{"compound": "Ta2W2S5Te3", "space_group": "Cm", "method": "PBE+D3(BJ)", "first-shell ⟨d⟩ at the W site [angstrom]": 2.424}
{"compound": "W3Ru3P2", "space_group": "Pm", "method": "GGA-PBEsol", "first-shell ⟨d⟩ at the W site [angstrom]": 2.753}